Hf7 O16 W1 in P1, No. 1 | r2SCAN | ΔH_f -3.52 eV atom⁻¹
Bi1 O6 Sr2 V1(130) in Cmc21, No. 36 | r2SCAN | ionization energy 4.79 eV
Ba3MoO6 in P21/c, (001) surface | r2SCAN | surface energy γ 0.62 J/m^2
Cu1 Er1 Ge1(10-12) in P63mc, No. 186 | PBEsol | surface energy γ 1.45 J/m^2
β-V2N in P-31m, dilute Pd solute | PBEsol | solution energy of Pd on the V site 2.35 eV | heat of solution of palladium on the vanadium sublattice at the solubility limit 2.52 eV | misfit volume of substitutional palladium on the vanadium sublattice 3.5 Å^3
pyrite-type MgTe2 in Pa-3, No. 205 | r2SCAN | electronic part of the relative permittivity at the r²SCAN level 8.76
Ba2 Se4 Ti1 in P21/m, No. 11 | HSEsol | ΔH_f -1.91 eV atom⁻¹
Au1 Ba1 La1 S3 in Pnma, No. 62 | r2SCAN | V/N 29.2 Å^3/atom
Mg8Ga16OTe15Se16 in P1 | HSEsol | computed E_gap 2.22 eV
MgZr3Ni8 in R3m, (01-12) surface, no spin | r2SCAN | surface energy γ 2.12 J/m^2
Co1 Ru3 in P63/mmc, No. 194 | r2SCAN | ΔH_f 0.13 eV atom⁻¹
Fe4 Tc1(001) in Fmmm, No. 69 | r2SCAN | surface energy γ 2.55 J/m^2
Al15 O48 Ti1 Y16 in P-1, No. 2 | r2SCAN0 | ΔH_f -3.70 eV atom⁻¹
Ru1 Ta3 W1 in Cmcm, No. 63 | r2SCAN | density 16.58 g/cm^3 | ΔE vs. competing phases -19 meV atom⁻¹ | cohesive energy 7.93 eV atom⁻¹ | Fermi-level density of states 0.28 per eV per atom
Hf2VFeAl2 in Cmcm | r2SCAN | computed E_gap 0.00 eV
Ag2 Cd1 O4 Si1 in I-4, No. 82 | r2SCAN | V/N 13.3 Å^3/atom
Hf3 Si1 in P42/n, No. 86, compare: mixture | LDA | DFT-LDA atomic volume 18.74 Å^3/atom | LDA-calculated formation enthalpy ΔH_f at 0 K -0.553 eV atom⁻¹
S1 Sb3 Zr5 in P63/mcm, No. 193 | PBEsol | ΔH_f -1.06 eV atom⁻¹
Cs3CdTe3 in P-1 | r2SCAN+rVV10 | V/N 43.4 Å^3/atom
CuC3N7H4 in P-1, No. 2 | HSE06 | computed minimum direct band gap 2.62 eV
La2 Sb4 Zn1 in P-4m2, No. 115 | r2SCAN | ΔH_f -0.94 eV atom⁻¹
N3 Ti1 Zr2 in Immm, No. 71, O as a dilute alloying solute | r2SCAN | enthalpy of solution of O substituting for N -4.62 eV | E_sol(O_N) at the solubility limit 0.49 eV | O_N defect relaxation volume ΔV_rel 0.7 Å^3
Pd6Al in R-3m | r2SCAN+rVV10 | magnetic moment 0.00 μB/atom
Ca5Mg in P-62m | r2SCAN | modulus of elasticity in shear 10 GPa | tensile modulus 25 GPa
Pb4(CO3)Br6·H2O in P21/m, No. 11 | r2SCAN+rVV10 | magnetic moment 0.00 μB/atom
MgGaVO4 in P4122, (110) surface | r2SCAN+U | surface energy γ 1.46 J/m^2
cubic Na3SbSe4 in I-43m, No. 217 | r2SCAN, averaged at 300 K, over all directions | avg. m_h* 1.29 m0
Cd3 Cl2 O2 in P21/c, No. 14, In-for-Cd substitution (InCd) | a hydrogen-like model (on r2SCAN+rVV10's band mass) (remark: a hydrogen-like estimate) | HSE06 energy separation between the deepest defect level and the nearest band edge 0.02 eV | dopant donor ionisation energy from the conduction-band edge calculated with HSE06 0.02 eV
CaNi7Al16O32 in Cm | r2SCAN+U (remark: the magnetic order is undecided) | largest local moment 1.68 μB | saturation magnetization 0.00 T
N1 Ti4 Zr1 in C2/c, No. 15, P as a dilute alloying solute | r2SCAN | P solution enthalpy -1.75 eV | enthalpy of solution of P at saturation 2.11 eV | misfit volume of P 13.9 Å^3
Cu2 Ge1 S2 Te1 in Cc, No. 9 | r2SCAN+rVV10 | magnetic moment 0.00 μB/atom
cubic pyrochlore Sc2Ge2O7 | G0W0 from r2SCAN, before the exciton | computed G0W0 band gap without excitonic effects 6.44 eV